With r2SCAN meta-GGA, we obtain for a (10-10)-oriented surface of CoPt<sub>5</sub> (space group P-62m) (t<sub>film</sub> = 16.4 Å) a net spin moment of 0.73 μ_B/atom.
Calculations on the (10-11) surface of Fe2CoNi2 (space group R-3m) (8.6 Å film) with r2SCAN+rVV10 yield a net spin moment of 1.82 μ_B/atom.
Calculations on a (110)-oriented surface of Ti<sub>3</sub>Ru (space group Fm-3m) (t<sub>film</sub> = 6.6 Å) with BEEF-vdW yield a net spin moment of 0.21 μ_B/atom.
With DFT (PBEsol), we obtain for a film with its surfaces parallel to the (100) planes of Ce<sub>2</sub>Pd<sub>2</sub>Cd (~12 Å thick, outermost Ce replaced by La) a net spin moment of 0.12 μ_B/atom.
Calculations on Cs<sub>2</sub>ScCoBr<sub>6</sub> (space group P-3m1) with DFT (PBEsol) yield a net spin moment of 0.20 μ_B/atom.
With AM05, we obtain for Nb<sub>2</sub>TiVS<sub>6</sub>O<sub>2</sub> (space group C2/m) a net spin moment of 0.17 μ_B/atom.
Calculations on Co<sub>6</sub>BSn<sub>2</sub> (space group Fm-3m) with DFT-LDA yield a net spin moment of 0.00 μ_B/atom.
Calculations on a (10-11)-oriented surface of ilmenite-type sodium manganese trichloride (t<sub>film</sub> = 10.8 Å) with r2SCAN meta-GGA yield a net spin moment of 1.00 μ_B/atom.
With DFT (PBEsol), we obtain for the (001) surface of Fe4Co3 (space group I4/mmm) (9.8 Å film) a net spin moment of 2.39 μ_B/atom.
Calculations on a film with its surfaces parallel to the (001) planes of Y<sub>6</sub>Ru<sub>5</sub>Ag (~7 Å slab cut parallel to {110} of the cubic parent structure, with Fe occupying the outermost Ru sites) with HISS yield a net spin moment of 0.69 μ_B/atom.
With DFT-LDA, we obtain for the (100) surface of Cu2FeSnS4 (space group I-42m) (10.8 Å film) (remark: not the ground state) a net spin moment of 0.43 μ_B/atom.
With SOGGA, we obtain for a (110)-oriented surface of MnRuNiAl (space group F-43m) (t<sub>film</sub> = 8.2 Å) a net spin moment of 0.95 μ_B/atom.
With HISS, we obtain for the (110) surface of NbMnIrAl (space group F-43m) (6.4 Å film) a net spin moment of 0.67 μ_B/atom.
Calculations on Fe<sub>3</sub>Ga (space group Cmcm) with DFT (PBEsol) yield a net spin moment of 1.61 μ_B/atom.
Calculations on Be<sub>3</sub>Mn<sub>4</sub>Si<sub>3</sub>O<sub>12</sub>Se (space group P-43n) with TASK (remark: not the ground state) yield a net spin moment of 0.87 μ_B/atom.
Calculations on EuZn2SiGe (space group Cmcm) with HSE06 hybrid DFT yield a net spin moment of 1.40 μ_B/atom.